DFT results

crystal  space group  system  method  remark  result  experiment
HfTe₂ (hafnium ditelluride)  #164  two-dimensional (2D) nanosheet, 1L nanosheet  DFT (r2SCAN)  -  density of states within about 0.2 eV of the Fermi level 0.231 states/eV per atom  -
TiAlGa2O6  R3  -  DFT (PBEsol)  doubtful  density of states within about 0.4 eV of the Fermi level 0.327 states/eV per atom; spin polarisation near the Fermi level 93.73 %  -
LiYCu4  F-43m  neutral O interstitial, 24-atom cell  DFT (PBEsol)  -  density of states within about 0.4 eV of the Fermi level 0.435 states/eV per atom  -
SiO2  Cc  (010) surface, 8.8 Å film  DFT (PBEsol)  -  electron affinity 4.89 eV  SiO2 (phase not stated): electron affinity 0.9 eV
MoSiC₂  #115  Mo-site Al, 1 in every 8 substituted  DFT (PBEsol)  -  density of states within about 0.4 eV of the Fermi level 0.590 states/eV per atom  -
chalcopyrite magnesium silicon arsenide  -  (110) surface plane, thickness t = 6.3 Å  DFT (PBEsol)  -  mean distance to the nearest neighbour 2.388 Å; distance between the film's outermost nuclei 4.991 Å; shortest distance between two atoms 2.242 Å  -
AlBN₂  -  (11-20) slab, ~9 Å thick ({110} of the parent cubic lattice), outermost N replaced by Sb  DFT (PBE)  -  electron affinity 3.64 eV  -
ordered NaTa₀.₅Nb₀.₅O₃  #83  -  DFT (PBEsol)  -  density 5.816 g/cm³; mean distance to the nearest neighbour 2.081 Å; lattice constant a 5.479 Å; lattice constant c 3.954 Å; mean distance from Ta to its 6 nearest neighbours 1.980 Å; mean distance from Nb to its 6 nearest neighbours 1.975 Å  -
BiSb3Se3Te3  -  neutral Se-on-Sb antisite (next to 3 Se and 3 Te) in a sheet, 20-atom cell, from the pure elements  DFT (PBEsol)  -  formation energy 1.19 eV  -
ordered ZnSe₀.₅Te₀.₅  #156  -  DFT (LDA)  -  lattice constant a 4.090 Å; lattice constant c 6.729 Å; density 5.745 g/cm³; mean distance to the nearest neighbour 2.465 Å; shortest distance between two atoms 2.417 Å  -
Bi2Te3  R-3m  sheet, 1 layer  PET-OMAD-S+D3(BJ) (machine-learned potential)  -  cleavage energy 0.71 J/m²  -
wurtzite gallium arsenide  -  (11-20) surface plane, thickness t = 6.1 Å  PBE0@PBE  -  calculated band gap 2.19 eV  bulk GaAs (F-43m): band gap 1.35 eV (direct)
Cd3SSeTe  Imm2  (010) surface, 11.1 Å film  HSE06@PBE  -  calculated band gap 1.71 eV  -
B2 ScAl  -  -  LDA (VWN)  -  density of states within about 0.4 eV of the Fermi level 0.525 states/eV per atom  -
ordered Ta₀.₅Nb₀.₅  -  (100) slab, ~10 Å thick ({100} of the parent cubic lattice), outermost Nb replaced by Hf  PBE+rVV10L  -  work function 3.78 eV  -
VCrO2Cl2  Pmm2  -  PBEsol+U  -  largest spin moment on one atom 2.569 μB  -